Simulation summary

| formula | system | theory | remark | core-level Al 2p3/2 binding-energy shift (relative to Al bonded to 3 O in gaseous Al(OMe)3) [eV] |
|---|---|---|---|---|
| hydroxylated α-Al2O3 (0001) facet with bridge-bonded OH at a surface concentration of 15.3/nm² | Al atom (bonded to 3 O, and to O of the surface) of intact adsorbed Al(OMe)3, coverage 0.73 per nm² | HSE06 ΔSCF on r2SCAN+rVV10 geometries | not checked against measurements | -1.99 |